Computed values

Task: estimate the DFT-r2SCAN result for Sn3PtCa2 (Cm).
Answer: unscreened free-electron (Drude) plasma energy 3.11 eV, minimum principal-axis bare plasma energy ħω_p,min 2.61 eV, first (lowest) plasmon energy 12.84 eV, solar absorptance of an opaque sample 44 %, T_lum (film thickness 10 nm) 21 % and hyperbolic bandwidth 0.00 eV

Task: estimate the DFT-r2SCAN result for Ag2NiMg5 (Pbam).
Answer: unscreened free-electron (Drude) plasma energy 6.32 eV, minimum principal-axis bare plasma energy ħω_p,min 6.11 eV, first (lowest) plasmon energy 9.86 eV, Q_LSP (−ε′/ε″) at 633 nm 1.1, solar absorptance of an opaque sample 23 % and T_lum (film thickness 10 nm) 24 %

Task: estimate the DFT-r2SCAN result for Ta5InS8 (C2/m).
Answer: unscreened free-electron (Drude) plasma energy 2.39 eV, minimum principal-axis bare plasma energy ħω_p,min 1.17 eV, first (lowest) plasmon energy 21.44 eV, solar absorptance of an opaque sample 59 %, T_lum (film thickness 10 nm) 40 % and hyperbolic bandwidth 0.06 eV

Task: estimate the DFT-r2SCAN result for AlZn2Ta (P4/mmm).
Answer: unscreened free-electron (Drude) plasma energy 5.24 eV, minimum principal-axis bare plasma energy ħω_p,min 5.13 eV, first (lowest) plasmon energy 17.02 eV, solar absorptance of an opaque sample 49 %, T_lum (film thickness 10 nm) 23 % and hyperbolic bandwidth 0.00 eV